formula  symmetry  system  theory  remark  result
InAlO2  Cm  -  hybrid DFT (HSE06)  -  formation energy -2.09 eV/atom
trigonal PbHfSi2O8  P3, No. 143  -  rSCAN  doubtful  hole mass (harmonic mean over directions) 3.437 m_e
TiMnS8  P422  -  MACE-MPA-0 (machine-learned potential)  -  bulk modulus 48 GPa
Mn3Pb  P63/mmc  at 2 GPa  DFT (r2SCAN)  -  net magnetic moment 2.94 μB/atom